When aqueous [Fe(C2H6O7P2)(OH)(H2O)3] (octahedral, sextet, ligand bound by 2 phosphoryl O, protonated at alcohol O and phosphoryl O ×2; ligand, in any protonation state: 1-hydroxyethane-1,1-diphosphonate) is calculated with ωB97M-V/SMD//B3LYP-D4 with 12 explicit outer waters, the total intrinsic atomic orbital charge on the outer waters is 0.14 e.
When the [Ce(H2PO4)(H2O)8]3+ cation in aqueous media (tricapped trigonal prismatic, singlet, ligand bound by 1 phosphoryl O, protonated at phosphoryl O ×2; ligand, in any protonation state: phosphate) is calculated with ωB97M-V/SMD//B3LYP-D4 with 12 explicit outer waters, the total intrinsic atomic orbital charge on the outer waters is 0.90 e.